{"compound": "CaAg", "space_group": "#123", "method": "PW91", "density of states within about 0.4 eV of the Fermi energy [states/eV per atom]": 0.667}
{"compound": "face-centered cubic lithium", "method": "DFT (PBE)", "density of states within about 0.4 eV of the Fermi energy [states/eV per atom]": 0.494}
{"compound": "3C-silver", "method": "PBEsol+SOC", "density of states within about 0.4 eV of the Fermi energy [states/eV per atom]": 0.293}
{"compound": "Ti2AlB6", "space_group": "#166", "method": "DFT (PBEsol)", "density of states within about 0.4 eV of the Fermi energy [states/eV per atom]": 0.177, "arithmetic mean of the Voigt and Reuss shear moduli [GPa]": 219.6, "aggregate Young's modulus Y (VRH) [GPa]": 505.6, "highest zone-center phonon frequency of the computed cell [cm⁻¹]": 952.8, "formation energy referenced to the P6/mmm phases of TiB2 and AlB2 [meV atom⁻¹]": 27.84, "Poisson's ratio (Voigt–Reuss–Hill average)": 0.151}
{"compound": "La2PSe", "space_group": "#123", "method": "DFT-LDA", "density of states within about 0.4 eV of the Fermi energy [states/eV per atom]": 0.373, "formation energy referenced to the Fm-3m phases of LaSe and LaP [meV atom⁻¹]": -48.19}
{"compound": "Ti2CN", "space_group": "P4/mmm", "system": "1 + 1 superlattice", "method": "DFT (PBEsol)", "density of states within about 0.4 eV of the Fermi energy [states/eV per atom]": 0.304, "free-carrier plasma energy averaged over all directions [eV]": 5.884, "Drude plasma frequency for light polarized in the basal plane [eV]": 5.758, "intraband plasma energy for polarisation parallel to the c axis [eV]": 6.130, "product of resistivity and electron mean free path, averaged over directions [10⁻¹⁶ Ω m²]": 9.307, "basal-plane ρλ [10⁻¹⁶ Ω m²]": 9.471}
{"compound": "LuTiH4", "space_group": "P4/mmm", "method": "r2SCAN meta-GGA", "density of states within about 0.4 eV of the Fermi energy [states/eV per atom]": 0.256}
{"compound": "bcc vanadium", "method": "SCAN", "density of states within about 0.4 eV of the Fermi energy [states/eV per atom]": 1.546}
{"compound": "AuSb2", "space_group": "Pa-3", "method": "DFT-LDA", "density of states within about 0.4 eV of the Fermi energy [states/eV per atom]": 0.405}
{"compound": "B1 hafnium carbide", "method": "DFT (PBEsol)", "density of states within about 0.4 eV of the Fermi energy [states/eV per atom]": 0.150, "free-carrier plasma energy averaged over all directions [eV]": 3.555, "product of resistivity and electron mean free path, averaged over directions [10⁻¹⁶ Ω m²]": 27.04}
{"compound": "bcc chromium", "method": "SCAN", "remark": "doubtful", "density of states within about 0.4 eV of the Fermi energy [states/eV per atom]": 0.638}
{"compound": "body-centered cubic molybdenum", "method": "r2SCAN meta-GGA", "density of states within about 0.4 eV of the Fermi energy [states/eV per atom]": 0.590}
{"compound": "FeAg3", "space_group": "#221", "method": "DFT (PBEsol)", "remark": "not the ground state", "density of states within about 0.4 eV of the Fermi energy [states/eV per atom]": 1.246, "spin polarization ratio near the Fermi energy [%]": -78.04, "highest zone-center phonon frequency of the computed cell [cm⁻¹]": 190.2, "maximum local spin moment [μB]": 2.978}
{"compound": "cubic antiperovskite La3AlN", "method": "DFT (PBEsol)", "density of states within about 0.4 eV of the Fermi energy [states/eV per atom]": 0.585, "arithmetic mean of the Voigt and Reuss shear moduli [GPa]": 45.34, "aggregate Young's modulus Y (VRH) [GPa]": 112.3, "second-order elastic constant C11 [GPa]": 145.9, "second-order elastic constant C12 [GPa]": 34.37, "second-order elastic constant C44 [GPa]": 39.47}
{"compound": "Hf3Ti", "space_group": "#221", "method": "DFT (PBEsol)", "density of states within about 0.4 eV of the Fermi energy [states/eV per atom]": 1.496, "highest zone-center phonon frequency of the computed cell [cm⁻¹]": 156.0, "enthalpy of mixing ΔH_mix with respect to pure Fm-3m hafnium and Fm-3m titanium [meV atom⁻¹]": 21.59}
{"compound": "A15 niobium-tin", "method": "DFT (PBEsol)", "remark": "doubtful", "density of states within about 0.4 eV of the Fermi energy [states/eV per atom]": 1.064}